DFT results

Formula; Symmetry; System; Functional; Refractive index n of the film at 365 nm; Extinction coefficient κ of the film at a wavelength of 365 nm
SmCu3Fe4O12; Im-3; gap: HSE06, wavelength: 365, period: 100, width: 30, height: 150; r²SCAN+U with the gap of HSE06, with independent particles; 2.17; 0.81
rhombohedral BFO; -; gap: own, wavelength: 365, period: 100, width: 30, height: 150; r²SCAN+U, with independent particles; 3.09; 0.72
C40 VSi2; P6422; gap: HSE06, wavelength: 365, period: 100, width: 30, height: 150; r²SCAN, with independent particles; 3.98; 1.82
Tm6CoBi2; P-62m; gap: HSE06, wavelength: 365, period: 100, width: 30, height: 150; PBEsol, with independent particles; 2.60; 2.54
L21 Ni2TaAl; -; gap: HSE06, wavelength: 365, period: 100, width: 30, height: 100; r²SCAN, with independent particles; 3.99; 2.55
Pb2YSbO6; C2/c; gap: HSE06, wavelength: 365, pitch: 164, height: 252; r²SCAN+rVV10 with the gap of HSE06, with independent particles; 2.47; 0.00
Sc4CoTe; Pnma; gap: HSE06, wavelength: 365, period: 100, width: 30, height: 150; r²SCAN+rVV10, with independent particles; 2.33; 2.27
Sr4Fe4O11; Cmmm; gap: own, wavelength: 365, period: 100, width: 30, height: 150; r²SCAN, with independent particles; 2.30; 1.83